Computed values

A Zn atom (neighbours O at 1.91, 1.98, 2.08 and 2.24 Å; H at 1.79 Å; nearest metal In at 3.08 Å; 1.79 Å from the defect) at interstitial H (charge -1; as H on metal; nearest metals Zn at 1.8 Å, In at 2.0 Å, Ga at 2.8 Å, Ga at 3.1 Å and In at 3.2 Å) in amorphous InGaZnO4 was studied in LAK ΔSCF on r²SCAN geometries (remark: not checked against measurements; a learned potential made the glass; usually not the lowest form at this charge; without the cell's charged background, about 0.2 eV higher per unit of positive charge), where its core-level Zn 2p binding-energy shift (relative to its element's mean in the defect-free film) equals -0.31 eV.